Calculated properties

r2SCAN+SOC run on RbKBa6 (P-6m2), neutral Rb-on-Ba antisite (site 1 of 2), 24-atom cell finished: near-Fermi-level density of states (DOS, window half-width ≈ 0.4 eV) = 1.512 states/eV per atom
DFT (PBEsol) run on half-Heusler VCoSb, neutral vacancy on the vanadium sublattice, 24-atom cell (remark: doubtful) finished: near-Fermi-level density of states (DOS, window half-width ≈ 0.4 eV) = 0.625 states/eV per atom, degree of spin polarisation around E_F = 61.00 %
r2SCAN meta-GGA run on Ga2NAs (P3m1), C substituting for N, 25% C finished: near-Fermi-level density of states (DOS, window half-width ≈ 0.4 eV) = 0.117 states/eV per atom
DFT (PBE) run on TaWMo2 (P2/m) finished: near-Fermi-level density of states (DOS, window half-width ≈ 0.4 eV) = 0.472 states/eV per atom, shear modulus (VRH average) = 114.4 GPa, isotropic Young's modulus in the Voigt–Reuss–Hill (VRH) scheme = 298.8 GPa, Poisson's ratio ν_H in the Hill approximation = 0.306
r2SCAN+rVV10 run on zirconium tantalum cobalt silicide (Zr2TaCo2Si3) (Cmc21), neutral vacancy on the silicon sublattice (site 3 of 3), 48-atom cell finished: near-Fermi-level density of states (DOS, window half-width ≈ 0.4 eV) = 0.643 states/eV per atom
DFT (PBE) run on CsOs2O6 (I41/amd), H substituting for O, 1 in 24 finished: near-Fermi-level density of states (DOS, window half-width ≈ 0.4 eV) = 0.548 states/eV per atom
DFT (PBE) run on Sn3Ge5 (R3) finished: near-Fermi-level density of states (DOS, window half-width ≈ 0.4 eV) = 0.393 states/eV per atom
WC run on zirconium hafnium carbide (ZrHfC2) (P4/mmm) finished: near-Fermi-level density of states (DOS, window half-width ≈ 0.4 eV) = 0.153 states/eV per atom